* adsorbed CO on Co/Si-terminated CoSi$_{2}$(110): r2SCAN+rVV10//rev-vdW-DF2 (remark: the same calculation in rev-vdW-DF2 missed its lab check on binding energies) Gibbs free energy change on adsorption (harmonic) at 200 °C and 10 Pa -0.69 eV, Gibbs free energy change on adsorption (harmonic) at 300 °C and 10 Pa -0.46 eV, Gibbs free energy change on adsorption (harmonic) at 400 °C and 10 Pa -0.23 eV